Computed values

1. Rb2BaMgF6 (P21/c): r2SCAN nearest neighbours (Mg–F) 2.00 Å, nearest neighbours (Ba–F) 2.54 Å, nearest neighbours (Rb–F) 2.83 Å
2. CrFe2Rh9 (P4/mmm): r2SCAN nearest neighbours (Fe–Rh) 2.66 Å, nearest neighbours (Cr–Rh) 2.67 Å, nearest neighbours (Rh–Rh) 2.67 Å
3. Zn₄Mg₈La (I4/mmm): r2SCAN nearest neighbours (Zn–Zn) 2.77 Å, nearest neighbours (Mg–Zn) 2.83 Å, nearest neighbours (La–Mg) 3.40 Å
4. ScCa₂NaBr₈ (P2/m): r2SCAN+rVV10 nearest neighbours (Sc–Br) 2.63 Å, nearest neighbours (Ca–Br) 2.81 Å, nearest neighbours (Na–Br) 2.83 Å